Simulation summary

r2SCAN shifted to the HSE06 gap predicts that cubic tungstia (WO3) (space group Im-3) has a refractive index extrapolated to infinite wavelength of 2.62, an ε_inf of 6.89, a 589 nm refractive index of 2.94, an E_onset (direct absorption, α = 1/μm) of 2.84 eV, a theoretical energy difference ΔE (absorption onset minus band gap) of 0.76 eV and an E_onset (direct absorption, α = 10/μm) of 2.90 eV. Experimentally, WO3 (P21/c) has a refractive index of 2.5 (single crystal, 298 K, mean of principal indices, modified Chaulnes method) and an electronic permittivity of 5 (300 K).
r2SCAN shifted to the HSE06 gap gives K2La(NO3)5·2H2O (space group Fdd2) a refractive index extrapolated to infinite wavelength of 1.59, an ε_inf of 2.52, a 589 nm refractive index of 1.61, a Δn(λ → ∞) of 0.085, a birefringence at 589 nm of 0.091 and an Abbe number V_d of 42. When it is measured, the refractive index is 1.5601 (single crystal, at 647.6 nm, greatest principal value).
r2SCAN shifted to the HSE06 gap gives hexagonal Ac(OH)3 (space group P6_3/m) a refractive index extrapolated to infinite wavelength of 1.70, an ε_inf of 2.90, a 589 nm refractive index of 1.72, a Δn(λ → ∞) of 0.013, a birefringence at 589 nm of 0.017 and an Abbe number V_d of 57.
r2SCAN shifted to the HSE06 gap+SOC gives orthorhombic Cs2NaBi (space group Cmcm) a refractive index extrapolated to infinite wavelength of 2.99, an ε_inf of 8.96, a 589 nm refractive index of 2.55, a Δn(λ → ∞) of 0.269, a birefringence at 589 nm of 0.174 and an E_onset (direct absorption, α = 1/μm) of 0.55 eV.
r2SCAN+rVV10 shifted to the HSE06 gap predicts that Tl2Pb(TeO3)2 (space group R-3m) has a refractive index extrapolated to infinite wavelength of 2.21, an ε_inf of 4.88, a 589 nm refractive index of 2.32, a Δn(λ → ∞) of 0.053, a birefringence at 589 nm of 0.034 and an Abbe number V_d of 14.
r2SCAN+rVV10 shifted to the HSE06 gap gives orthorhombic Tl2B2S5 (space group Cmcm) a refractive index extrapolated to infinite wavelength of 2.40, an ε_inf of 5.77, a 589 nm refractive index of 2.57, a Δn(λ → ∞) of 0.364, a birefringence at 589 nm of 0.413 and an Abbe number V_d of 10.
r2SCAN+rVV10 shifted to the HSE06 gap gives rhombohedral SnClF3 (space group R-3) a refractive index extrapolated to infinite wavelength of 1.58, an ε_inf of 2.48, a 589 nm refractive index of 1.60, a Δn(λ → ∞) of 0.163, a birefringence at 589 nm of 0.178 and an Abbe number V_d of 35.
r2SCAN shifted to the HSE06 gap gives trigonal NaTl3W2O8 (space group P-3m1) a refractive index extrapolated to infinite wavelength of 2.03, an ε_inf of 4.13, a 589 nm refractive index of 2.09, a Δn(λ → ∞) of 0.042, a birefringence at 589 nm of 0.045 and an Abbe number V_d of 26.
r2SCAN+U+rVV10 shifted to the HSE06 gap gives rhombohedral K2CaMnCl6 (space group R-3) a refractive index extrapolated to infinite wavelength of 1.67, an ε_inf of 2.79, a 589 nm refractive index of 1.69, a Δn(λ → ∞) of 0.011, a birefringence at 589 nm of 0.012 and an Abbe number V_d of 45.
r2SCAN shifted to the HSE06 gap gives monoclinic Rb2CuAsO4 (space group P2_1/m) a refractive index extrapolated to infinite wavelength of 1.69, an ε_inf of 2.87, a 589 nm refractive index of 1.72, a Δn(λ → ∞) of 0.063, a birefringence at 589 nm of 0.082 and an Abbe number V_d of 31.
r2SCAN+rVV10 shifted to the HSE06 gap predicts that triclinic C30H28N6NiO4S2 (space group P-1) has a refractive index extrapolated to infinite wavelength of 1.93, an ε_inf of 3.72, a 589 nm refractive index of 2.04, a Δn(λ → ∞) of 0.526, a birefringence at 589 nm of 0.677 and an Abbe number V_d of 9.0.
r2SCAN+rVV10 shifted to the HSE06 gap gives LiBaSbCl6 (space group P312) a refractive index extrapolated to infinite wavelength of 1.90, an ε_inf of 3.63, a 589 nm refractive index of 1.97, a Δn(λ → ∞) of 0.014, a birefringence at 589 nm of 0.016 and an Abbe number V_d of 18.